r²SCAN predicts that BaCaMgWN4 [I-4] has a computed direct band gap of 3.21 eV.

linear response in r²SCAN predicts that HfTaN2 [Pbcm] has a total EPC strength of 0.45.

strained cells' stresses (r²SCAN) predicts that Cu2AuTaTe4 [P-42m] (temperature: 600, bands: hse06, carriers: electrons, doping: 19) has a P-wave modulus M as provided to AMSET of 61 GPa.

HSE gives PdPt4S5 [P42/m] a computed direct band gap of 1.52 eV.

HSE predicts that HgCdAs2P2 [Pc] has a computed direct band gap of 1.57 eV.

HSE06, on the structure from r²SCAN predicts that CaNb2O6 [P-3] has a HSE06 electronic dielectric constant of 3.93.

GGA-PBEsol gives a (0001)-oriented CoGa4N5 surface [P3m1] (spin-unpolarized) a surface energy σ of 1.25 J/m².

r²SCAN gives BaSr3Cu2O6 [Pmm2] (temperature: 300) (remark: without scattering by spins) a largest principal value of the r2SCAN BTE lattice thermal conductivity tensor at room temperature of 6.33 W m-1 K-1, a κL (avg., isotopically pure, 300 K, r2SCAN-BTE) of 5.10 W m-1 K-1, an aa component of the lattice thermal conductivity tensor at room temperature (BTE with r2SCAN force constants) of 4.98 W m-1 K-1, a lattice thermal conductivity along the b axis at room temperature (BTE, r2SCAN) of 6.33 W m-1 K-1 and a lattice thermal conductivity along [001] at room temperature obtained by solving the BTE with r2SCAN force constants of 3.93 W m-1 K-1.

Boltzmann equation in r²SCAN+rVV10, with Ni's mass set to 106.4 gives NiPS [Pbcn] (temperature: 300, mass of: Ni, mass: 106.4) a wave-like tunneling fraction of the lattice thermal conductivity at room temperature from the Boltzmann transport equation in r2SCAN with the mass of one element altered of 0.64 %, a four-phonon contribution to the total scattering rate of heat-carrying phonons at room temperature with one element's mass modified (BTE, r2SCAN) of 5.6 %, a phonon MFP at 50% κL accumulation at room temperature from the r2SCAN BTE with the atomic mass of one element modified of 100.0 nm, an a-axis lattice thermal conductivity κ_lat at room temperature with mass substitution on one element (r2SCAN, phonon BTE) of 1.35 W m-1 K-1, a b-axis lattice thermal conductivity at room temperature (BTE, r2SCAN) with the atomic mass of one element changed of 23.52 W m-1 K-1 and a c-axis lattice thermal conductivity at room temperature from the Boltzmann transport equation in r2SCAN with the atomic mass of one element altered of 27.01 W m-1 K-1.

r²SCAN gives TiNbRu2 [Fm-3m] (spin-orbit: if heavy) a logarithmic average phonon frequency ω_log in r2SCAN, including any spin-orbit correction of 16.6 meV, an intrinsic London penetration depth from r²SCAN, with any correction for spin-orbit coupling of 63 nm, an intrinsic coherence length ξ0 (r²SCAN, SOC-corrected where applicable) of 13 nm, a r2SCAN pairing gap variation over the Fermi surface, with spin-orbit correction if any of 29 % and an electron–phonon coupling constant times mean square phonon energy (r2SCAN, including any spin–orbit correction) of 405 meV².

r²SCAN+rVV10, for the best-conducting or the mean polarisation gives La3Mg2P2Se2 [R-3m] (remark: above a zero of ε1 at 1.80 eV that is too damped to count) an energy of the lowest-lying plasmon mode for the most conducting or the mean polarization of 13.30 eV.

r²SCAN+rVV10 predicts that Sr9Mg4AgBi9 [Pmc21] has a bulk modulus K of 35 GPa.

r²SCAN predicts that the (001) surface of CaZrSb [P4/nmm] has a surface energy σ of 0.46 J/m².

HSE gives TlNbO2F2 [Pc] a computed band gap of 4.21 eV.

Boltzmann equation in r²SCAN predicts that GeS2 [I-42d] has a r2SCAN BTE coherent share of κ_lat at room temperature of 1.01 %, a max/min LTC anisotropy at room temperature (DFT-r2SCAN + BTE) of 1.37, a r2SCAN phonon thermal conductivity κph in the direction of poorest heat conduction at room temperature of 6.50 W m-1 K-1, an average phonon linewidth-to-frequency ratio at room temperature from the Boltzmann transport equation with r2SCAN of 0.63 % and an isotropic average of the lattice thermal conductivity tensor at room temperature (Boltzmann transport, r2SCAN meta-GGA) of 7.36 W m-1 K-1.

r²SCAN gives Sn2SbTe3 [P-3m1] a ΔHf of -0.11 eV atom⁻¹.